With r2SCAN molecular dynamics, we obtain for the recoil ejection of H from the surface of Si0.5Ge0.5(100)-(2×1), with one H on each dimer atom (kick 25° from the outward normal at a random open azimuth to the H atom, which has 1 H-Ge bond to the surface and is outermost, 1.22 nm² cell at 0 K, one trajectory after a recoil of 3.461 eV) a force pulling the H back (at 2.61 fs) of 2.54 eV/Å, a force pulling the H back (at 5.59 fs) of 1.95 eV/Å and a force pulling the H back (at 11.47 fs) of 0.46 eV/Å. Calculations on the recoil ejection of H from the surface of clean Cu(111) + 27.3 H/nm² (2.684 eV H recoil perpendicular to and away from the surface, outermost site, 3 H–Cu surface bonds, cell area 0.66 nm², 0 K, one run) with r2SCAN molecular dynamics (remark: may be off, as the trajectory didn't conserve energy well) yield a force pulling the H back (at 2.45 fs) of 1.71 eV/Å, a force pulling the H back (at 5.42 fs) of 1.90 eV/Å, a force pulling the H back (at 9.63 fs) of 0.69 eV/Å, a force pulling the H back (at 15.15 fs) of 0.28 eV/Å and a force pulling the H back (at 21.57 fs) of 0.11 eV/Å.